{"formula": "GaSb (gallium(III) antimonide)", "sg": "F-43m", "case": "Ga primary knock-on atom (PKA), PKA bonded to 4 Sb, 144-atom supercell, T = 0 K, recoil about 3° off [111] and 3° from the direction to a bonded neighbor, impact parameter 0.1 Å with the Sb atom 2.6 Å ahead, single trajectory at a PKA energy of 14.3 eV", "xc": "r2SCAN molecular dynamics", "final N_vac(Ga)": 1, "final N_vac(Sb)": 0.00, "total number of atoms left in interstitial, off-lattice or antisite positions": 1, "number of atoms that replaced another atom of the same element": 0.00, "final PKA displacement [angstrom]": 5.2}